{"compound": "Rh₈IrAg₃Zn₁₂", "space_group": "Cmmm", "method": "r²SCAN", "theoretical band gap [eV]": 0.00}
{"compound": "K₃Au₃PbPo", "space_group": "R3m", "method": "HSE", "theoretical band gap [eV]": 0.70}
{"compound": "RbMnCrSe2", "space_group": "P3m1", "method": "HSE", "theoretical band gap [eV]": 0.36}
{"compound": "MgRu₂Si₂", "space_group": "I4/mmm", "method": "GGA-PBE", "theoretical band gap [eV]": 0.00}